Compound & Case & Method & Remark & Removal energy (at the easiest site found, with any ligands taken from the surface) [eV] \\
\hline
HF/a-Al$_{2}$O$_{3}$ (coverage 2.7 nm⁻², clean starting surface) & removal of one surface atom as H2O(g), surface unit cell of 1.11 nm² & HSE06//r2SCAN+rVV10 & not checked against measurements; a rebuilt layer, which a real surface needn't reach; an upper bound; one patch of a glass that a learned potential made & 3.03 \\